| formula | space group | theory | net spin moment [μB per atom] |
|---|---|---|---|
| YRh3Si2 | Cccm | r2SCAN+rVV10 | 0.0 |
| BiAl(BO3)2 | R-3c | DFT-r2SCAN | 0.0 |
| N3 Nb1 Th1 | R3c, No. 161 | DFT-r2SCAN | 0.0 |
| Sr1 Zn2 | P6_3/mmc, No. 194 | DFT-r2SCAN | 0.0 |
| CdAs2 | I4122 | DFT-r2SCAN | 0.0 |
| CsSnBr2F | Cmcm | DFT-r2SCAN | 0.0 |
| Ca1 H4 K1 Pd2 | P4/mmm, No. 123 | DFT-r2SCAN | 0.0 |
| Cu1 Se2 Y1 | P3m1, No. 156 | DFT-r2SCAN | 0.0 |
| Ga3 Mg1 | Pm-3m, No. 221 | DFT-PBE | 0.0 |
| N3 Nb2 O2 Sc1 | Cmcm, No. 63 | DFT-r2SCAN | 0.0 |
| Al1 H1 Si1 Sr1 | P3m1, No. 156 | DFT-HSE06 | 0.0 |
| O5 Rb6 Zn2 | C2/m, No. 12 | r2SCAN+rVV10 | 0.0 |